At the LAK level, a neutral vacancy on the O sublattice (V(O)) in Ge2N2O (Cm) (30-atom supercell) shows a computed maximum bandgap in the neighbourhood of the Fermi energy of 3.108 eV and a computed occupied-unoccupied gap of 3.108 eV.